Calculated properties

compound  symmetry  method  remark  ΔE_mix vs. I4/mmm Ba₂MgF₆ and I4/mmm Pb₂MgF₆ [meV/atom]
BaPbMgF6  Cmcm  TPSSh  doubtful: it includes the strain energy of another functional's geometry  -18.05